At the HSE level, a Te-for-Bi substitution (TeBi) in RbInBiH (R3m) (1 in 8) shows a computed gap between filled and empty levels of 0.000 eV.